DFT results

| Crystal | Space group | Case | Theory | Remark | Result |
|---|---|---|---|---|---|
| alpha-manganese molybdate | - | temperature: 300 | Boltzmann equation in PET-OMat, on a structure that the potential relaxed and DFT didn't | without scattering by spins | lattice thermal conductivity along b at 300 K by the Boltzmann equation in a learned potential 1.15 W/(m K); lattice thermal conductivity along c at 300 K by the Boltzmann equation in a learned potential 1.23 W/(m K) |
| Cu2 In3 Y3 | P-62m, #189 | - | r2SCAN+rVV10 | - | width of the hyperbolic range of photon energy 0.00 eV; chroma C* 8; lightness L* 76; redness a* 6; yellowness b* 4; least plasma energy over polarisations 3.20 eV |
| (111)-oriented Ca1 La2 O6 Ti1 surface | P2₁/c, #14 | - | r²SCAN | - | surface energy 1.0 J/m² |
| MAX-phase Ti₂GaN | - | - | r²SCAN | - | phonon-limited resistivity at 300 K along the best direction in r2SCAN, with any correction for spin-orbit coupling 21.01 μΩ cm |
| Al2 Mg2 Se5 | P-3m1, #164 | - | r2SCAN+rVV10 | - | density 3.97 g/cm³; energy above competing phases 18 meV/atom; cohesive energy 3.94 eV/atom |
| Ag1 Ge1 In1 Se4 | I-4, #82 | - | r2SCAN+rVV10 | - | density 5.59 g/cm³; energy above competing phases -16 meV/atom; cohesive energy 3.39 eV/atom |
| In1 N1 Ti1 Zr1 | P-3m1, #164 | - | Boltzmann equation in r2SCAN | - | share of the lattice thermal conductivity that is tunnelling between modes at 300 K by the Boltzmann equation in r2SCAN 1.00 %; mean width of the phonons, as a share of their frequency, at 300 K by the Boltzmann equation in r2SCAN 0.60 % |
| VSBr | I-4m2 | - | r²SCAN | with a line 99% as strong at 229 cm⁻¹ | frequency of the strongest infrared line 163 cm⁻¹ |